Within DFT-HSE06, the trigonal InGaP2 (11-20) surface [#156] (t_film = 4.0 Å) is found to have an electron affinity χ of 3.46 eV.

Within DFT-PBEsol, a neutral indium vacancy defect (next to 4 Sb) in trigonal In3AsSb2 [#156] (supercell size: 24 atoms) is found to have an average outward displacement of the defect's nearest neighbors of -0.484 Å and a maximum host-atom displacement of 0.550 Å.

The (110) surface of L10 NiFe [P4/mmm] (7.0 Å film) was studied in DFT-PBEsol (remark: doubtful), where its spin polarization around the Fermi energy equals -64.92 %.

A neutral mercury vacancy defect in tetragonal Cs2PdHgI6 [#139] (40-atom supercell, referenced to the pure elements) was studied in DFT-PBE, where its formation energy E_f equals 1.39 eV.

the ε-Ag3Sn (1 0 0) surface (t_film = 7.3 Å) was studied in PBE+D3(BJ), where its calculated energy band gap equals 0.00 eV. Measurements on bulk Ag3Sn (Pmmn) find a band gap of 0 eV (a metal, no gap).

Within DFT (LDA), Nb2AsP [Imm2] is found to have a cell parameter a of 3.342 Å, a lattice parameter b of 3.385 Å, a cell length c of 11.40 Å, a volumetric mass density of 7.513 g/cm^3, an average nearest-neighbour interatomic distance of 2.531 Å and a minimum interatomic distance of 2.506 Å.

Within DFT-PBEsol, a neutral cadmium interstitial in cubic ZnCdIn4O8 [#216] (supercell size: 28 atoms) is found to have a maximum host-atom displacement of 1.673 Å.

the rhombohedral germanium telluride (11-20) surface (t_film = 6.3 Å) was studied in DFT-PBE, where its calculated lowest direct bandgap equals 0.683 eV.

Within DFT-r2SCAN, a substitutional phosphorus impurity at the sulfur site in orthorhombic Cs2MnS2 [#72] (with 25% phosphorus) is found to have a total spin magnetic moment of the cell of 9 μB and a maximum spin magnetic moment on a single atom of 3.964 μB.

Within DFT-PBEsol, the orthorhombic Cd3SSe2 (0 0 1) surface [#71] (t_film = 17.7 Å) is found to have an electron work function of 4.96 eV.

Within DFT-PBEsol, monoclinic RuPd2NiSi8 [#8] is found to have a near-Fermi-level density of states (DOS, window half-width ≈ 0.4 eV) of 0.243 states/eV per atom.

A substitutional oxygen impurity at the nitrogen site (site 1 of 5) in orthorhombic YSc2In2N5 [#44] (1 in every 15 substituted) was studied in DFT (LDA), where its calculated largest energy gap near the Fermi level equals 0.989 eV and its calculated energy gap between occupied and unoccupied states equals 0.000 eV.

Within PET-OMat-S (machine-learned potential), orthorhombic Sr4PdPb [#31] is found to have a heat of formation of -0.45 eV per atom.

Within MACE-MPA-0 (machine-learned potential), cubic rubidium hexaiodostannate is found to have a heat of formation of -1.04 eV per atom.

Within DFT-r2SCAN, a substitutional lithium impurity at the nickel site in orthorhombic VPtNi [#44] (with 20% lithium) is found to have a near-Fermi-level density of states (DOS, window half-width ≈ 0.4 eV) of 0.756 states/eV per atom.

Within PET-OMat-S (machine-learned potential), chalcopyrite magnesium germanium phosphide is found to have a bulk modulus K of 63 GPa.